We ran TPSS on tetragonal WO₃ [P4/nmm] (remark: doubtful: it includes the strain energy of another functional's geometry) and found that its E − E(Pbca) is 2.06 meV/atom.